## BHCl₂(g) + BH₃(g) → 2 BH₂Cl(g)
ωB97M-V//ωB97X-D3(BJ) results
remark: not checked against measurements; no saddle was found, and the real rate may be far lower
upper bound on log10(reaction probability per collision) at 400 °C (high-pressure limit): -0.1